{"formula": "orthorhombic ordered Ga0.5Al0.5As0.5P0.5", "sg": "Pmm2, no. 25", "case": "superlattice period 3 + 3", "xc": "MACE-MPA-0+D3(BJ) (machine-learned potential)", "V/N [Å³/atom]": 22}
{"formula": "CdHgS2", "sg": "Pca21", "case": "2 + 2 superlattice", "xc": "PET-MAD-S 1.6 (machine-learned potential)", "V/N [Å³/atom]": 26}
{"formula": "SnSi2", "sg": "Imma", "xc": "GGA-PBE", "V/N [Å³/atom]": 25}
{"formula": "tetragonal AuSnAl6", "sg": "P4/nmm, no. 129", "case": "superlattice period 2 + 2", "xc": "r²SCAN", "V/N [Å³/atom]": 17}
{"formula": "tetragonal SnZnRu2", "sg": "P4/mmm, no. 123", "xc": "GGA-PBEsol", "V/N [Å³/atom]": 15}
{"formula": "trigonal GaIn2As2Sb", "sg": "P3m1, no. 156", "xc": "r²SCAN", "V/N [Å³/atom]": 29}
{"formula": "tetragonal SnZrSr2O6", "sg": "P4/mmm, no. 123", "xc": "MACE-MPA-0 (machine-learned potential)", "V/N [Å³/atom]": 14}
{"formula": "MoWRe6", "sg": "P-6m2", "case": "1 + 1 superlattice", "xc": "PET-OMAD-S (machine-learned potential)", "V/N [Å³/atom]": 15}
{"formula": "tetragonal NiCu", "sg": "P4/nmm, no. 129", "case": "superlattice period 2 + 2", "xc": "GGA-PBE", "V/N [Å³/atom]": 11}
{"formula": "monoclinic ordered Hf1.5Zr0.5SiN", "sg": "Pm, no. 6", "xc": "GGA-PBE", "V/N [Å³/atom]": 15}
{"formula": "trigonal NiCoFe", "sg": "P3m1, no. 156", "xc": "GGA-PBE", "V/N [Å³/atom]": 11}
{"formula": "orthorhombic CoFeB2", "sg": "Pmma, no. 51", "case": "superlattice period 1 + 1", "xc": "GGA-PBE", "V/N [Å³/atom]": 8}